Simulation summary

Crystal	Symmetry	Theory	Result
HfZr5N6	C2/m	r2SCAN meta-GGA	average QTAIM charge of Hf 2.14 e; average QTAIM charge of Zr 1.96 e; average QTAIM charge of N -1.99 e
Zr3Co2Zn3	P-62m	r2SCAN meta-GGA	average QTAIM charge of Zr 1.40 e; average QTAIM charge of Co -1.30 e; average QTAIM charge of Zn -0.53 e
Ba12Au5O2	C2/m	r2SCAN meta-GGA	average QTAIM charge of Ba 1.00 e; average QTAIM charge of Au -1.80 e; average QTAIM charge of O -1.48 e
α-lithium boron nitride	-	r2SCAN meta-GGA	average QTAIM charge of Li 0.88 e; average QTAIM charge of B 2.11 e; average QTAIM charge of N -2.38 e
Ag3Au4Ga	Immm	r2SCAN meta-GGA	average QTAIM charge of Ag 0.13 e; average QTAIM charge of Au -0.25 e; average QTAIM charge of Ga 0.60 e
GdS2Br2	P-1	r2SCAN+rVV10	average QTAIM charge of Gd 1.94 e; average QTAIM charge of S -0.30 e; average QTAIM charge of Br -0.67 e
Sc4Bi2O	I4/mmm	r2SCAN meta-GGA	average QTAIM charge of Sc 1.41 e; average QTAIM charge of Bi -2.06 e; average QTAIM charge of O -1.51 e
RbHgAuSe2	P2/c	r2SCAN+rVV10	average QTAIM charge of Rb 0.82 e; average QTAIM charge of Hg 0.41 e; average QTAIM charge of Au -0.10 e; average QTAIM charge of Se -0.56 e
Sc2NiCu	P4/mmm	r2SCAN meta-GGA	average QTAIM charge of Sc 1.49 e; average QTAIM charge of Ni -1.59 e; average QTAIM charge of Cu -1.39 e
C5H7N3O2S	P2_1/c	r2SCAN+rVV10	average QTAIM charge of C 0.49 e; average QTAIM charge of H 0.10 e; average QTAIM charge of O -0.53 e; average QTAIM charge of N -0.75 e; average QTAIM charge of S 0.20 e
Sr3Pd3Ga	C2/m	r2SCAN meta-GGA	average QTAIM charge of Sr 1.31 e; average QTAIM charge of Pd -1.30 e; average QTAIM charge of Ga -0.01 e
LaMg2Ni	Cmcm	r2SCAN meta-GGA	average QTAIM charge of La 1.01 e; average QTAIM charge of Mg 0.98 e; average QTAIM charge of Ni -2.89 e
C13H13N3O6	P-1	r2SCAN+rVV10	average QTAIM charge of C 0.28 e; average QTAIM charge of H 0.10 e; average QTAIM charge of O -0.73 e; average QTAIM charge of N -0.18 e
Ni4Cu2Zn	C2/m	r2SCAN meta-GGA	average QTAIM charge of Ni -0.08 e; average QTAIM charge of Cu 0.01 e; average QTAIM charge of Zn 0.29 e
Mg2Rh5GaB2	P4/mbm	r2SCAN meta-GGA	average QTAIM charge of Mg 1.63 e; average QTAIM charge of Rh -0.74 e; average QTAIM charge of Ga 0.46 e; average QTAIM charge of B -0.02 e
full-Heusler Rh2HfIn	-	r2SCAN meta-GGA	average QTAIM charge of Rh -1.08 e; average QTAIM charge of Hf 1.73 e; average QTAIM charge of In 0.44 e
ordered ScPt2Sn0.5Si0.5	Amm2	r2SCAN meta-GGA	average QTAIM charge of Sc 1.70 e; average QTAIM charge of Pt -1.19 e; average QTAIM charge of Sn 0.53 e; average QTAIM charge of Si 0.82 e
CaCu4In8	I4/mmm	r2SCAN meta-GGA	average QTAIM charge of Ca 1.35 e; average QTAIM charge of Cu -0.24 e; average QTAIM charge of In -0.05 e
C13H8Cu2N3O4	Cc	r2SCAN+rVV10	average QTAIM charge of Cu 0.96 e; average QTAIM charge of C 0.49 e; average QTAIM charge of O -1.24 e; average QTAIM charge of N -1.37 e; average QTAIM charge of H 0.11 e
NaCuS2	Pnnm	r2SCAN meta-GGA	average QTAIM charge of Na 0.86 e; average QTAIM charge of Cu 0.68 e; average QTAIM charge of S -0.77 e
CrF4	I41md	r2SCAN+U	average QTAIM charge of Cr 2.32 e; average QTAIM charge of F -0.58 e
MgCu6Zn6	Immm	r2SCAN meta-GGA	average QTAIM charge of Mg 1.61 e; average QTAIM charge of Cu -0.29 e; average QTAIM charge of Zn 0.02 e
TlY3O6	R-3	r2SCAN meta-GGA	average QTAIM charge of Tl 1.57 e; average QTAIM charge of Y 2.23 e; average QTAIM charge of O -1.38 e
Hf2Zn2In	Cmmm	r2SCAN meta-GGA	average QTAIM charge of Hf 1.14 e; average QTAIM charge of Zn -0.76 e; average QTAIM charge of In -0.76 e